First-principles data

Crystal  Space group  Case  Method  Remark  Result
SrCu<sub>3</sub>S<sub>2</sub>O<sub>2</sub>  Amm2  -  hybrid DFT (HSE06)  doubtful: it relaxed to a cell whose proportions differ from the given one's by over 8%  density of states N(E) averaged over approximately E<sub>F</sub> ± 0.4 eV 0.118 states/eV per atom
Au<sub>3</sub>Ga<sub>3</sub>SSe<sub>5</sub>  Cm  on the lattice of In3Ga3SSe5  rVV10  -  density of states N(E) averaged over approximately E<sub>F</sub> ± 0.4 eV 0.347 states/eV per atom
BaMgCu2  C2/m  -  DFT-PBEsol  -  density of states N(E) averaged over approximately E<sub>F</sub> ± 0.4 eV 0.519 states/eV per atom
Pt<sub>2</sub>Pd<sub>2</sub>Te<sub>6</sub>SeS  Cm  -  SCAN+rVV10  -  density of states N(E) averaged over approximately E<sub>F</sub> ± 0.4 eV 0.416 states/eV per atom; enthalpy of mixing ΔH<sub>mix</sub> from the P3m1 end members PtPdTe<sub>3</sub>Se and PtPdTe<sub>3</sub>S 0.932 meV per atom
Pd<sub>5</sub>PtCu<sub>2</sub>  I4/mmm  -  r2SCAN+SOC  -  density of states N(E) averaged over approximately E<sub>F</sub> ± 0.4 eV 1.168 states/eV per atom; enthalpy of mixing ΔH<sub>mix</sub> from the P4/mmm end members Pt<sub>3</sub>Cu and Pd<sub>3</sub>Cu -9.679 meV per atom
ScRu<sub>6</sub>P<sub>4</sub>  P-6m2  -  DFT (LDA)  -  density of states N(E) averaged over approximately E<sub>F</sub> ± 0.4 eV 0.482 states/eV per atom
La<sub>3</sub>PbO<sub>2</sub>  Fmmm  -  MS-B86bl  -  density of states N(E) averaged over approximately E<sub>F</sub> ± 0.4 eV 0.421 states/eV per atom
Hf<sub>6</sub>Al<sub>3</sub>CN<sub>2</sub>  C2/m  -  r2SCAN-L  -  density of states N(E) averaged over approximately E<sub>F</sub> ± 0.4 eV 0.310 states/eV per atom